[r²SCAN+U] Ni3BBrO8 (R-3m): magnetization M = 0.00 μ_B/atom
[r2SCAN meta-GGA] zavaritskite (bismuth oxyfluoride) (P4/nmm): calculated VBM–CBM gap = 3.77 eV; vs experiment: band gap = 3.64 eV